Simulation summary

Formula & Symmetry & Case & Functional & Remark & Surface energy [J/m²] \\
\hline
NiPd$_2$ & I4/mmm & (100) surface plane, 6.8 Å film & optB88-vdW & doubtful: it includes the strain energy of another functional's geometry & 2.05 \\
Pt$_2$La$_3$Ge$_4$ & C2/m & (010) surface plane, 8.7 Å film & GGA-PBEsol & - & 1.28 \\
Zr$_2$ScN$_3$ & P-3m1 & (10-10) surface plane, 8.3 Å film & SevenNet-0 (machine-learned potential) & - & 2.52 \\
Au3Cu2Ge & P4/mmm & (110) surface, 8.8 Å film & r²SCAN & - & 0.89 \\
CuNb$_2$C MAX phase & - & (11-20) surface plane, 7.8 Å film & r2SCAN+SOC & doubtful: it includes the strain energy of another functional's geometry & 2.19 \\
Ir2CuAl4 & R-3m & (0001) surface, 13.3 Å film & HISS+SOC & doubtful: it includes the strain energy of another functional's geometry & 1.73 \\
La$_2$STe$_2$ & Cmc2$_1$ & (010) surface plane, 8.8 Å film & vdW-DF3-opt1 & doubtful: it includes the strain energy of another functional's geometry & 0.83 \\
alpha-Gd$_2$S$_3$ & - & (001) surface plane, 15.1 Å film & r²SCAN & doubtful: it includes the strain energy of another functional's geometry & 1.19 \\